Simulation summary

Zn2InBi5 (No. 8)
functional: r²SCAN+rVV10
calculated band gap Eg: 0.00 eV

Mg17Al12 (No. 217)
functional: DFT (r2SCAN)
ΔEf: -0.02 eV per atom
experiment: formation enthalpy = -110 kJ/mol (α-Mn type)